| crystal | space group | case | functional | result |
|---|---|---|---|---|
| Si2P2O | I4/mmm, No. 139 | - | PBE+D3 | density of states within about 0.2 eV of the Fermi energy 0.213 states/eV per atom |
| BiLa2 | I4/mmm, No. 139 | (001) biaxial strain, ε = +1.5% | DFT (LDA) | density of states within about 0.2 eV of the Fermi energy 1.410 states/eV per atom |
| PdPt3Fe4 | Cmmm, No. 65 | - | DFT-PBE | density of states within about 0.2 eV of the Fermi energy 0.665 states/eV per atom; degree of spin polarisation around EF -46.08 %; largest atomic spin magnetic moment 2.945 μ_B |
| ScHfFe4 | F-43m | - | WC | density of states within about 0.2 eV of the Fermi energy 0.818 states/eV per atom; degree of spin polarisation around EF 20.56 %; largest atomic spin magnetic moment 1.651 μ_B |
| Ir2PtCoSi4 | Pm, No. 6 | - | TPSS | density of states within about 0.2 eV of the Fermi energy 0.247 states/eV per atom |
| Al2Mo | P4/mmm, No. 123 | (001) in-plane biaxial strain of +1.5%, no out-of-plane cell relaxation | DFT-r2SCAN | density of states within about 0.2 eV of the Fermi energy 0.463 states/eV per atom; average Fermi velocity 4.321 10⁵ m/s; strain energy 6.199 meV atom⁻¹; average in-plane stress (tensile positive) 3.394 GPa |
| CrWNb2N4 | Amm2, No. 38 | (001) in-plane biaxial strain of +2%, no out-of-plane cell relaxation | DFT-PBEsol | density of states within about 0.2 eV of the Fermi energy 0.392 states/eV per atom; degree of spin polarisation around EF 64.90 %; largest atomic spin magnetic moment 1.635 μ_B; average in-plane stress (tensile positive) 15.12 GPa |
| Fe6GaAs | P-6m2 | spins ferromagnetic | DFT-PBEsol | density of states within about 0.2 eV of the Fermi energy 0.729 states/eV per atom; degree of spin polarisation around EF -14.19 %; largest atomic spin magnetic moment 2.242 μ_B |